r2SCAN gives Ti–Mo–Pd metallic glass (59 at.% Ti, 27 at.% Mo and 14 at.% Pd) (remark: a learned potential made the glass; this method failed its lab check) a total thermal conductivity at 300 K of 5.43 W/(m K), an electronic thermal conductivity at 300 K of 4.71 W/(m K) and a vibrational thermal conductivity at 300 K of 0.72 W/(m K).

r2SCAN gives Ti–Al–B metallic glass (69 at.% Ti, 25 at.% Al and 6 at.% B) (remark: a learned potential made the glass; some cells are partly ordered; this method failed its lab check) a total thermal conductivity at 300 K of 4.30 W/(m K), an electronic thermal conductivity at 300 K of 3.47 W/(m K) and a vibrational thermal conductivity at 300 K of 0.83 W/(m K).